Computed values

Task: estimate the r2SCAN+rVV10 result for YSbI (No. 12).
Answer: volume 36.5 Å³ per atom

Q: What does r2SCAN+rVV10 give for Tl2TiTeO6 (No. 146)?
A: The volume is 16.6 Å³ per atom.